According to ωB97M-V//ωB97X-D3(BJ), gaseous Ge(OH)(OiPr) (name: hydroxo(isopropoxo)germanium) has a germanium 4p content of the orbital containing the added electron in the relaxed negative ion of 82 %, an oxygen 2p content of the orbital containing the added electron in the relaxed negative ion of 12 %, a fraction of the relaxed anion's excess-electron orbital outside the occupied free-atom shells of 6 % and an RMS orbital radius of the additional electron in the relaxed negative ion of 2.3 angstrom.
At the ωB97M-V//ωB97X-D3(BJ) level, gaseous Ge(CF3) (name: (trifluoromethyl)germanium) shows a germanium 4p content of the orbital containing the added electron in the relaxed negative ion of 95 % and an RMS orbital radius of the additional electron in the relaxed negative ion of 1.9 angstrom.